Simulation summary

When the point defect Mg_Si^0 (4-fold site) in Ba2MgAu4Si3 (barium magnesium gold silicide) (P-4m2, no. 115) (40 atoms/cell) is calculated with HSE06, the electronic DOS in a window of about ±0.4 eV centered on the Fermi energy is 0.360 states/eV per atom. We ran r²SCAN on a (010)-oriented Sr2Bi2O2Te3 surface (C2/m, no. 12) (4.2-Å-thick slab) and found that its surface energy σ is 0.38 J/m².